DFT results

formula, system, theory, remark, result
MgO(100)-supported Fe_6 cluster (bare support), "lowest-energy structure found, unreacted with the surface", HSE06+D3(BJ)//r2SCAN+rVV10, "the same calculation in r2SCAN+rVV10 missed its lab check; a larger cell may hold a lower, longer shape", energy to split into adsorbed clusters of 4 and 2 atoms 2.14 eV
Re_6 cluster on 1L-WS₂, "lowest-energy structure found, unreacted with the surface", rev-vdW-DF2, the same calculation in r2SCAN+rVV10 missed its lab check; rests on an intact structure that is metastable against reacting with the surface, energy to split into adsorbed clusters of 4 and 2 atoms 5.62 eV; energy to split into adsorbed clusters of 3 and 3 atoms 6.03 eV
6-atom Pd nanocluster on W(110) with O occupying threefold hollows in a (2×1) superstructure at 50% of a monolayer, "lowest-energy structure found, unreacted with the surface", RPBE, "the same calculation in r2SCAN+rVV10 missed its lab check; a larger cell may hold a lower, longer shape; rests on an intact structure that is metastable against reacting with the surface; the flat form isn't level", energy to split into adsorbed clusters of 4 and 2 atoms -0.31 eV; energy to split into adsorbed clusters of 3 and 3 atoms -2.15 eV